- orthorhombic ScNi$_5$P$_2$ (space group Immm, No. 71): r2SCAN width of the hyperbolic frequency range 0.00 eV, mean ε2 over 800–2500 nm (interband only, no Drude term) 37
- triclinic C$_{12}$H$_9$NO$_3$S$_2$ (space group P$\bar{1}$, No. 2): r2SCAN+rVV10 mean atoms-in-molecules (AIM) basin volume for C 9.0 Å^3, mean atoms-in-molecules (AIM) basin volume for H 6.2 Å^3, mean atoms-in-molecules (AIM) basin volume for O 13.7 Å^3, mean atoms-in-molecules (AIM) basin volume for N 22.4 Å^3, mean atoms-in-molecules (AIM) basin volume for S 23.7 Å^3
- tetragonal LiSr$_2$Pt$_4$Ge$_3$ (space group P$\bar{4}$m2, No. 115): r2SCAN unscreened plasma energy of the conduction electrons 4.25 eV, smallest eigenvalue of the unscreened plasma frequency tensor 3.46 eV, ħω of the lowest plasmon 13.21 eV, quasi-static Q$_{LSPR}$ (−ε$_1$/ε$_2$) at 633 nm 0.63, solar absorptivity of the opaque material 41 %, visible light transmittance of a 10 nm film 46 %
- monoclinic Ag$_3$InCl$_2$F$_6$ (space group C2/m, No. 12): r2SCAN atomic volume 16.8 Å3/atom
- Rb3K3MgCl8 (space group R-3m): r2SCAN+rVV10 mean atoms-in-molecules (AIM) basin volume for Rb 27.8 Å^3, mean atoms-in-molecules (AIM) basin volume for K 21.3 Å^3, mean atoms-in-molecules (AIM) basin volume for Mg 5.8 Å^3, mean atoms-in-molecules (AIM) basin volume for Cl 35.9 Å^3
- hexagonal DyCuIn (space group P$\bar{6}$2m, No. 189): r2SCAN Re(ε) at 633 nm 0.24, ε$_2$ at 633 nm 16
- rhombohedral LaRhP$_2$ (space group R$\bar{3}$m, No. 166): r2SCAN ΔH$_f$ -1.22 eV atom⁻¹
- triclinic Fe(NO$_3$)$_3$·5H$_2$O (space group P$\bar{1}$, No. 2): r2SCAN+U+rVV10 shifted to the HSE06 gap index of refraction at 589 nm for light polarized 46° from the c-axis 1.59, principal refractive index at 589 nm (3° from a) 1.65, RI at 589 nm (other vibration direction at 46° to the c-axis) 1.76
- hexagonal Li$_2$PtSi$_3$ (space group P6$_3$/mmc, No. 194): r2SCAN calculated energy gap 0.00 eV
- triclinic C$_{24}$H$_{32}$N$_4$O$_6$ (space group P$\bar{1}$, No. 2): r2SCAN+rVV10 effective hole mass 9° away from the [110] direction 22 m_e
- tetragonal NbP (space group I4$_1$md, No. 109): r2SCAN mean Bader charge on niobium atoms 1.23 e, mean Bader charge on phosphorus atoms -1.23 e
- triclinic C$_{16}$H$_{11}$Cl$_2$NOS (space group P$\bar{1}$, No. 2): r2SCAN+rVV10 electric field gradient (EFG) V$_{zz}$ at oxygen nuclei -14.5 ×10²¹ V/m², EFG asymmetry parameter η at the O site 0.35, magnitude of C$_Q$(O) 8.96 MHz, highest-frequency O NQR line 2.63 MHz, electric field gradient (EFG) V$_{zz}$ at nitrogen nuclei -6.74 ×10²¹ V/m², EFG asymmetry parameter η at the N site 0.53